Q: What does r2SCAN+rVV10 give for the reaction Si-O + H2O → Si-OH + H-O of one molecule with one Si-O bond in amorphous TiSi2O6 (at one 1.61 Å bond picked as typical, with the attacked Si bonded to 4 O, and the leaving O to 2 Si at an angle of 155° to the bond) (remark: a learned potential made the glass; other bonds change too)?
A: The zero-point correction to the energy of the molecule beside the bond before it reacts (relative to the free gas and the empty glass) is 0.11 eV, the zero-point correction to the transition-state energy (relative to the free gas and the empty glass) is 0.02 eV and the zero-point correction to the reaction energy (from the free gas and the empty glass) is 0.11 eV.

Q: What does r2SCAN+rVV10//rev-vdW-DF2 give for the reaction Ti(N(CH3)2)2Cl2* + Si* → Ti(N(CH3)2)2Cl* + SiCl* on Si-terminated C49-TiSi2(021) (axes a < c < b) (remark: the same calculation in rev-vdW-DF2 missed its lab check)?
A: The activation barrier from the separately adsorbed reactants is 0.61 eV.

Task: estimate the HSE result for the Ti<sub>i</sub> defect in C-type Dy<sub>2</sub>O<sub>3</sub> (remark: a lower state may be missing; a charge may not be stable; this method missed its lab check).
Answer: lowest stable charge -2 e

Q: What does HSE06 on r2SCAN geometries give for a Ga atom (bonded to 5 O at 1.83 to 2.21 Å) in amorphous In-Ga-Zn oxide (In:Ga:Zn = 1:3:2) (defect-free, quenched sample 6) (remark: such values missed their lab check; a learned potential made the glass)?
A: The quadrupole coupling C_Q of ⁷¹Ga is 11.9 MHz.